Relaxed structures from a DFT study of W on Si's site at the perfect screw dislocation in Si (Fd-3m)

They can include metastable forms and reference structures, such as a clean host or a free molecule. Learned potentials proposed many of the starting structures, and made any amorphous part.

The defect in the dipole's cell (Si575W, charge -1, net moment 1 μB), relaxed in r2SCAN:
576
Lattice="20.3435 -18.8596 1.9249 19.8426 18.8596 -1.9245 0 0 15.3992" pbc="T T T"
Si 28.895 9.799 -0.968
Si 13.279 8.984 -0.693
Si 26.668 9.039 -0.745
Si 13.277 6.625 -0.627
Si 15.502 9.781 -0.551
Si 24.415 12.999 -0.581
Si 17.764 5.878 -0.463
Si 24.447 5.912 -0.547
Si 19.984 6.682 -0.456
Si 19.974 9.039 -0.496
Si 22.198 9.839 -0.542
Si 15.499 12.138 -0.515
Si 22.19 12.198 -0.486
Si 17.719 12.937 -0.44
Si 17.792 3.524 -0.323
Si 17.696 15.293 -0.304
Si 19.909 16.105 -0.286
Si 13.567 -0.452 0.049
Si 15.731 0.366 -0.029
Si 39.043 0.387 0.014
Si 19.84 18.457 -0.038
Si 26.723 -0.392 0.088
Si 5.595 0.442 0.083
Si 32.377 0.357 0.154
Si 24.65 -3.509 0.405
Si 13.501 -2.813 0.359
Si 5.489 2.788 0.36
Si 34.545 3.51 0.398
Si 32.334 2.704 0.524
Si 11.317 -3.706 0.642
Si 26.878 -2.724 0.554
Si 7.72 3.516 0.608
Si 11.306 -6.027 0.714
Si 7.713 5.894 0.703
Si 29.155 -6.624 0.832
Si 28.917 0.083 0.779
Si 30.014 6.612 0.812
Si 30.015 8.983 0.902
Si 9.056 -6.699 1.037
Si 27.827 3.408 1.024
Si 9.927 6.669 1.047
Si 9.926 9.037 0.965
Si 27.801 5.8 1.069
Si 31.352 -5.794 1.157
Si 31.306 -3.383 1.184
Si 12.156 9.8 1.179
Si 25.552 9.831 1.218
Si 12.203 2.682 1.349
Si 14.407 5.853 1.343
Si 25.547 12.199 1.292
Si 6.762 -2.668 1.378
Si 16.632 6.649 1.437
Si 23.33 6.696 1.389
Si 16.624 9.005 1.389
Si 23.322 9.054 1.363
Si 18.846 9.807 1.429
Si 14.378 12.923 1.4
Si 4.545 -3.495 1.499
Si 33.566 -2.784 1.548
Si 25.587 2.747 1.5
Si 14.423 3.493 1.491
Si 21.106 5.901 1.474
Si 18.836 12.163 1.477
Si 21.056 12.966 1.463
Si 10.283 -0.551 1.605
Si 18.915 2.735 1.635
Si 21.128 3.544 1.606
Si 21.027 15.32 1.609
Si 23.332 -0.397 1.933
Si 2.191 0.414 1.909
Si 12.401 0.356 1.883
Si 18.984 0.384 1.901
Si 25.499 0.406 1.882
Si 33.567 -0.452 1.952
Si 16.777 -0.431 1.953
Si 6.675 -0.341 2.029
Si 35.758 0.375 1.968
Si 19.157 -16.12 2.183
Si 21.369 -15.306 2.204
Si 21.276 -3.543 2.212
Si 16.827 -2.786 2.186
Si 21.351 -12.95 2.333
Si 19.09 -6.698 2.338
Si 14.615 -3.595 2.289
Si 23.487 -2.735 2.263
Si 35.669 2.721 2.27
Si 4.362 3.575 2.286
Si 16.893 -12.207 2.373
Si 23.569 -12.145 2.409
Si 16.882 -9.853 2.422
Si 23.57 -9.787 2.441
Si 19.102 -9.052 2.381
Si 14.625 -5.953 2.418
Si 21.307 -5.895 2.35
Si 14.672 -13 2.465
Si 25.796 -6.622 2.52
Si 10.152 -2.777 2.51
Si 12.406 -9.115 2.613
Si 25.79 -8.977 2.58
Si 12.411 -6.761 2.624
Si 28.052 -3.488 2.605
Si 31.157 3.47 2.55
Si 28.035 -5.854 2.711
Si 8.814 2.871 2.655
Si 31.148 5.834 2.686
Si 8.708 0.564 2.932
Si 28.896 9.8 2.878
Si 7.935 -5.876 3.028
Si 28.9 2.812 3.007
Si 11.058 5.859 3.041
Si 32.495 -6.698 3.083
Si 28.758 0.486 3.118
Si 26.693 6.621 3.061
Si 26.679 9.002 3.091
Si 7.945 -3.505 3.152
Si 30.271 -2.757 3.226
Si 11.062 3.491 3.182
Si 13.281 6.651 3.224
Si 13.272 9.016 3.157
Si 24.45 5.905 3.302
Si 15.503 9.785 3.298
Si 22.194 9.832 3.303
Si 15.495 12.14 3.334
Si 24.41 12.99 3.255
Si 24.466 3.552 3.422
Si 17.756 5.871 3.384
Si 19.977 6.676 3.389
Si 19.97 9.033 3.351
Si 22.186 12.191 3.36
Si 17.715 12.942 3.412
Si 34.705 -3.583 3.458
Si 3.394 -2.723 3.483
Si 15.561 2.703 3.474
Si 22.247 2.76 3.548
Si 17.779 3.514 3.522
Si 36.921 -2.78 3.564
Si 17.691 15.298 3.55
Si 19.904 16.106 3.57
Si 3.238 -0.381 3.824
Si 26.686 -0.376 3.814
Si 36.908 -0.428 3.831
Si 15.601 0.359 3.829
Si 22.27 0.411 3.832
Si 13.377 -0.46 3.93
Si 20.085 -0.406 3.858
Si 5.404 0.435 3.9
Si 32.513 0.363 3.938
Si 39.104 0.386 3.861
Si 19.845 18.456 3.852
Si 22.496 -16.094 4.103
Si 18.042 -15.338 4.146
Si 17.946 -3.571 4.127
Si 20.156 -2.757 4.105
Si 13.486 -2.806 4.207
Si 5.475 2.795 4.211
Si 18.015 -12.982 4.278
Si 24.69 -12.93 4.336
Si 20.233 -12.178 4.269
Si 20.223 -9.821 4.309
Si 15.752 -6.73 4.331
Si 22.435 -6.662 4.302
Si 17.969 -5.926 4.257
Si 24.626 -3.502 4.254
Si 30.425 -0.595 4.276
Si 34.527 3.492 4.254
Si 13.537 -12.246 4.434
Si 15.755 -9.087 4.362
Si 22.444 -9.019 4.352
Si 24.656 -5.859 4.401
Si 26.845 -2.698 4.388
Si 32.304 2.689 4.394
Si 26.912 -12.146 4.508
Si 13.536 -9.894 4.497
Si 26.913 -9.791 4.522
Si 11.263 -5.914 4.548
Si 11.255 -3.536 4.455
Si 7.659 3.687 4.496
Si 7.671 6.007 4.571
Si 29.151 -6.682 4.699
Si 30.019 6.641 4.673
Si 29.142 -9.039 4.768
Si 9.93 9.03 4.826
Si 30.019 9.005 4.752
Si 9.049 -6.69 4.889
Si 9.923 6.672 4.896
Si 31.405 -6.02 5.022
Si 27.8 3.506 5.047
Si 27.798 5.873 4.988
Si 25.545 9.834 5.044
Si 31.415 -3.705 5.096
Si 12.161 9.779 5.07
Si 25.537 12.197 5.131
Si 6.771 -2.7 5.198
Si 12.214 2.654 5.228
Si 14.405 5.845 5.193
Si 23.324 6.697 5.233
Si 16.624 9.003 5.239
Si 23.319 9.054 5.208
Si 4.55 -3.51 5.338
Si 14.432 3.479 5.346
Si 21.101 5.903 5.32
Si 16.632 6.644 5.288
Si 18.848 9.806 5.279
Si 18.839 12.164 5.327
Si 14.384 12.911 5.26
Si 21.061 12.968 5.312
Si 33.598 -2.812 5.399
Si 25.57 2.778 5.363
Si 8.687 0.533 5.456
Si 18.907 2.737 5.48
Si 21.12 3.549 5.45
Si 21.035 15.326 5.458
Si 6.567 -0.375 5.736
Si 18.959 0.385 5.732
Si 25.605 0.436 5.707
Si 33.669 -0.457 5.762
Si 16.771 -0.432 5.759
Si 23.404 -0.379 5.776
Si 2.205 0.413 5.817
Si 35.834 0.36 5.802
Si 12.301 0.326 5.878
Si 19.173 -16.122 6.032
Si 16.82 -2.784 6.027
Si 21.383 -15.313 6.052
Si 14.611 -3.595 6.135
Si 21.279 -3.534 6.066
Si 23.491 -2.721 6.12
Si 35.679 2.703 6.112
Si 4.362 3.574 6.143
Si 21.359 -12.957 6.183
Si 16.887 -12.211 6.226
Si 19.099 -9.051 6.234
Si 19.089 -6.695 6.193
Si 21.307 -5.889 6.203
Si 14.666 -13.013 6.322
Si 23.577 -12.154 6.26
Si 16.878 -9.855 6.274
Si 23.567 -9.798 6.292
Si 14.629 -5.95 6.259
Si 12.406 -9.093 6.439
Si 25.793 -9.016 6.425
Si 12.406 -6.736 6.428
Si 25.785 -6.655 6.364
Si 28.005 -3.514 6.424
Si 8.821 2.757 6.364
Si 31.128 3.473 6.423
Si 10.162 -2.887 6.502
Si 31.139 5.842 6.541
Si 28.011 -5.876 6.554
Si 30.387 -0.612 6.727
Si 28.893 9.808 6.731
Si 10.266 -0.58 6.779
Si 7.919 -5.876 6.881
Si 11.042 5.852 6.889
Si 26.652 6.723 6.917
Si 26.657 9.068 6.94
Si 32.505 -6.73 7.011
Si 7.915 -3.508 7.028
Si 30.258 -2.917 6.95
Si 28.901 2.752 6.984
Si 11.029 3.483 7.006
Si 13.28 8.979 7.02
Si 13.278 6.622 7.078
Si 24.417 12.994 7.107
Si 17.765 5.878 7.237
Si 24.438 5.926 7.153
Si 19.987 6.681 7.243
Si 19.975 9.038 7.203
Si 15.503 9.776 7.152
Si 22.2 9.837 7.153
Si 15.498 12.133 7.193
Si 22.191 12.196 7.211
Si 34.71 -3.598 7.32
Si 3.411 -2.724 7.326
Si 15.582 2.712 7.334
Si 24.448 3.573 7.283
Si 17.717 12.936 7.264
Si 36.918 -2.784 7.425
Si 22.235 2.768 7.395
Si 17.795 3.524 7.379
Si 17.691 15.292 7.405
Si 19.904 16.104 7.419
Si 32.403 0.302 7.638
Si 3.368 -0.38 7.694
Si 20.06 -0.402 7.694
Si 26.63 -0.383 7.702
Si 36.873 -0.436 7.715
Si 15.735 0.369 7.676
Si 22.257 0.417 7.651
Si 39.062 0.383 7.727
Si 19.829 18.455 7.685
Si 13.57 -0.45 7.751
Si 5.593 0.439 7.788
Si 28.744 0.545 7.9
Si 22.496 -16.092 7.966
Si 18.046 -15.339 7.989
Si 17.937 -3.564 7.975
Si 20.147 -2.753 7.954
Si 18.018 -12.985 8.124
Si 20.235 -12.179 8.115
Si 17.963 -5.921 8.108
Si 24.635 -3.505 8.099
Si 13.503 -2.81 8.06
Si 5.488 2.786 8.063
Si 34.526 3.468 8.088
Si 24.693 -12.929 8.198
Si 20.225 -9.823 8.157
Si 15.752 -9.083 8.214
Si 22.444 -9.019 8.201
Si 15.745 -6.725 8.183
Si 22.435 -6.663 8.151
Si 24.656 -5.863 8.246
Si 26.853 -2.701 8.246
Si 32.307 2.642 8.208
Si 13.527 -12.233 8.283
Si 13.524 -9.868 8.344
Si 11.318 -3.703 8.342
Si 7.718 3.513 8.311
Si 26.907 -12.127 8.408
Si 26.909 -9.776 8.401
Si 11.306 -6.022 8.414
Si 7.712 5.889 8.407
Si 29.144 -6.671 8.548
Si 30.021 6.664 8.529
Si 29.145 -9.032 8.622
Si 30.025 9.023 8.607
Si 9.056 -6.692 8.735
Si 9.925 9.027 8.678
Si 27.765 6.004 8.823
Si 9.926 6.662 8.753
Si 31.363 -5.911 8.891
Si 27.753 3.688 8.86
Si 12.157 9.783 8.904
Si 25.546 9.849 8.916
Si 31.345 -3.549 8.989
Si 14.409 5.852 9.048
Si 25.545 12.21 8.988
Si 6.763 -2.671 9.076
Si 12.204 2.682 9.051
Si 16.634 6.649 9.139
Si 23.327 6.704 9.095
Si 16.626 9.005 9.092
Si 23.32 9.061 9.064
Si 18.849 9.806 9.13
Si 14.373 12.918 9.107
Si 4.546 -3.499 9.194
Si 33.578 -2.817 9.243
Si 25.572 2.797 9.207
Si 14.425 3.493 9.194
Si 21.107 5.903 9.178
Si 18.838 12.162 9.179
Si 21.058 12.964 9.163
Si 10.285 -0.549 9.303
Si 18.921 2.738 9.34
Si 21.135 3.547 9.315
Si 21.027 15.319 9.31
Si 25.494 0.442 9.546
Si 33.474 -0.483 9.578
Si 23.331 -0.375 9.62
Si 35.691 0.348 9.642
Si 2.183 0.412 9.623
Si 12.403 0.357 9.584
Si 18.99 0.389 9.62
Si 16.782 -0.427 9.663
Si 6.676 -0.343 9.73
Si 19.166 -16.123 9.883
Si 21.375 -15.306 9.905
Si 21.277 -3.536 9.911
Si 16.832 -2.781 9.89
Si 21.352 -12.951 10.035
Si 19.09 -6.698 10.039
Si 14.62 -3.587 9.991
Si 23.485 -2.717 9.958
Si 35.667 2.697 9.958
Si 4.361 3.576 9.989
Si 16.885 -12.221 10.072
Si 23.569 -12.146 10.11
Si 16.878 -9.862 10.122
Si 23.568 -9.787 10.143
Si 19.099 -9.055 10.082
Si 14.632 -5.943 10.119
Si 21.308 -5.89 10.052
Si 14.662 -13.028 10.159
Si 25.789 -6.623 10.217
Si 10.154 -2.774 10.21
Si 31.166 3.476 10.237
Si 12.416 -9.091 10.316
Si 25.785 -8.978 10.281
Si 12.417 -6.743 10.326
Si 28.036 -3.488 10.284
Si 28.021 -5.853 10.404
Si 28.789 0.583 10.356
Si 8.814 2.87 10.357
Si 31.161 5.841 10.379
Si 8.71 0.562 10.632
Si 28.898 9.821 10.588
Si 7.936 -5.872 10.728
Si 28.909 2.875 10.688
Si 11.059 5.857 10.745
Si 32.493 -6.721 10.836
Si 26.667 6.721 10.811
Si 26.663 9.073 10.817
Si 7.947 -3.503 10.852
Si 30.237 -2.736 10.89
Si 11.061 3.489 10.884
Si 13.283 6.646 10.933
Si 13.274 9.011 10.872
Si 24.449 5.927 11.014
Si 15.504 9.787 11.002
Si 22.195 9.834 11.006
Si 15.494 12.144 11.04
Si 24.412 12.989 10.96
Si 24.48 3.573 11.148
Si 17.758 5.872 11.087
Si 19.979 6.676 11.093
Si 19.972 9.033 11.053
Si 22.188 12.191 11.061
Si 17.715 12.943 11.112
Si 34.692 -3.588 11.173
Si 3.396 -2.727 11.182
Si 15.565 2.703 11.176
Si 17.782 3.515 11.225
Si 36.904 -2.782 11.271
Si 22.264 2.768 11.261
Si 17.686 15.3 11.252
Si 19.9 16.107 11.27
Si 26.796 -0.308 11.396
Si 3.242 -0.384 11.527
Si 36.816 -0.432 11.547
Si 15.603 0.36 11.534
Si 19.827 18.458 11.544
Si 13.378 -0.457 11.633
Si 20.124 -0.396 11.572
Si 32.401 0.32 11.592
Si 5.406 0.435 11.602
Si 22.323 0.42 11.554
Si 39.041 0.38 11.57
Si 22.495 -16.095 11.807
Si 18.037 -15.348 11.837
Si 17.956 -3.564 11.829
Si 20.169 -2.749 11.811
Si 30.228 -0.507 11.775
Si 24.646 -3.468 11.939
Si 13.489 -2.802 11.909
Si 5.475 2.796 11.912
Si 34.534 3.482 11.932
Si 18.011 -12.99 11.976
Si 24.69 -12.928 12.038
Si 20.231 -12.178 11.968
Si 20.226 -9.819 12.009
Si 15.758 -6.724 12.031
Si 22.446 -6.649 12.001
Si 17.976 -5.92 11.958
Si 13.544 -12.241 12.126
Si 15.76 -9.082 12.062
Si 22.448 -9.009 12.052
Si 24.667 -5.832 12.097
Si 26.86 -2.631 12.056
Si 32.326 2.656 12.056
Si 26.912 -12.141 12.209
Si 13.543 -9.889 12.194
Si 26.914 -9.784 12.222
Si 11.258 -3.527 12.157
Si 7.659 3.69 12.196
Si 11.267 -5.902 12.25
Si 7.673 6.011 12.27
Si 29.142 -6.663 12.398
Si 30.037 6.647 12.372
Si 29.139 -9.023 12.47
Si 9.93 9.042 12.523
Si 30.029 9.008 12.451
Si 9.053 -6.675 12.594
Si 9.923 6.681 12.596
Si 31.372 -5.945 12.734
Si 27.867 3.541 12.733
Si 27.813 5.899 12.678
Si 31.341 -3.611 12.824
Si 12.154 9.808 12.767
Si 25.54 9.851 12.776
Si 25.535 12.208 12.848
Si 6.772 -2.7 12.898
Si 12.213 2.652 12.928
Si 14.407 5.84 12.894
Si 23.322 6.702 12.944
Si 16.626 9.004 12.939
Si 23.317 9.058 12.916
Si 4.552 -3.512 13.038
Si 14.432 3.476 13.046
Si 21.101 5.904 13.025
Si 16.632 6.645 12.989
Si 18.849 9.807 12.979
Si 18.841 12.165 13.024
Si 14.375 12.927 12.96
Si 21.063 12.969 13.011
Si 33.558 -2.817 13.098
Si 25.636 2.802 13.071
Si 8.689 0.533 13.154
Si 18.912 2.738 13.182
Si 21.125 3.549 13.157
Si 21.037 15.327 13.154
Si 6.571 -0.375 13.434
Si 18.974 0.386 13.435
Si 25.786 0.46 13.39
Si 33.485 -0.483 13.493
Si 16.782 -0.432 13.46
Si 23.532 -0.353 13.486
Si 2.194 0.413 13.511
Si 35.697 0.351 13.528
Si 12.297 0.325 13.578
Si 19.161 -16.126 13.732
Si 16.825 -2.782 13.728
Si 21.375 -15.314 13.752
Si 14.615 -3.593 13.835
Si 21.304 -3.519 13.768
Si 23.525 -2.703 13.82
Si 35.656 2.704 13.814
Si 4.361 3.579 13.842
Si 21.359 -12.955 13.882
Si 16.885 -12.213 13.923
Si 19.102 -9.047 13.933
Si 19.098 -6.689 13.892
Si 21.319 -5.878 13.903
Si 14.666 -13.022 14.014
Si 23.579 -12.144 13.959
Si 16.881 -9.855 13.973
Si 23.578 -9.783 13.99
Si 14.632 -5.947 13.959
Si 12.412 -9.089 14.136
Si 25.806 -8.984 14.122
Si 12.41 -6.733 14.127
Si 25.812 -6.612 14.06
Si 28.059 -3.397 14.087
Si 8.822 2.758 14.062
Si 31.164 3.406 14.061
Si 28.037 -5.788 14.243
Si 10.162 -2.885 14.203
Si 31.139 5.796 14.23
W 30.315 0.111 14.298
Si 29.018 2.374 14.414
Si 10.264 -0.579 14.482
Si 7.919 -5.872 14.588
Si 30.232 -2.437 14.552
Si 11.042 5.855 14.585
Si 26.673 6.682 14.629
Si 32.487 -6.689 14.703
Si 7.916 -3.505 14.731
Si 11.029 3.485 14.704
Si 34.694 -3.579 15.019
Si 3.413 -2.724 15.025
Si 15.58 2.709 15.032
Si 24.466 3.557 14.982
Si 36.908 -2.78 15.123
Si 22.248 2.764 15.095
Si 22.305 0.411 15.341
Si 3.37 -0.379 15.383
Si 20.092 -0.402 15.387
Si 36.845 -0.429 15.397
Si 22.492 -16.091 15.664
Si 18.03 -15.348 15.687
Si 17.943 -3.564 15.673
Si 20.156 -2.753 15.652
Si 18.011 -12.99 15.823
Si 20.23 -12.182 15.813
Si 22.441 -6.662 15.85
Si 17.965 -5.921 15.806
Si 24.696 -12.922 15.895
Si 20.225 -9.825 15.855
Si 15.749 -9.088 15.912
Si 22.446 -9.019 15.899
Si 15.745 -6.729 15.881
Si 24.664 -5.863 15.946
Si 13.523 -12.251 15.976
Si 13.521 -9.883 16.038
Si 26.91 -12.113 16.104
Si 26.918 -9.758 16.095
Si 29.15 -8.998 16.314
